At the PET-OMat-S (machine-learned potential) level, monoclinic HfZrTi₂Si₄ in Pm, no. 6 shows a min. optical phonon freq. at Γ (imag. as negative) of 133.9 cm-1.

According to r²SCAN+SOC, tetragonal Au₃AgBi₂ in I4/mmm, no. 139 has an average volume per atom of 24.0 A^3/atom.

According to optPBE-vdW, rhombohedral PbB₂SnO₆ in R-3, no. 148 (+1% uniaxial strain parallel to [0001]) has an average volume per atom of 12.6 A^3/atom.

At the PBEsol level, KNaO6At2 in R3 shows an average volume per atom of 15.6 A^3/atom.